| Crystal | Case | Functional | Remark | Result |
|---|---|---|---|---|
| RuH2 adsorbed on RuAl(110) exposing both Al and Ru atoms | - | rev-vdW-DF2 | some starts fell apart, so it may be short-lived | shortest bond from adsorbate Ru to surface Ru 2.41 Å; nearest-neighbour Ru_ads–Al_surf distance 2.57 Å; nearest-neighbour H_ads–Ru_surf distance 1.78 Å; ruthenium–hydrogen bond length in the adsorbate 1.85 Å |
| adsorbed RuF5 on Ru(0001) with preadsorbed CH3 at 5.9 per nm² | 1.02 nm² cell | rev-vdW-DF2 | - | shortest bond from adsorbate Ru to surface Ru 2.56 Å; nearest-neighbour F_ads–Ru_surf distance 2.13 Å; max. Ru-F bond length (adsorbate) 2.07 Å |